First-principles data

formula  symmetry  theory  surface energy [J/m^2]
ordered Zr₀.₅Ti₀.₅Co₂(100) slab  F4̄3m, No. 216  DFT (r2SCAN)  2.51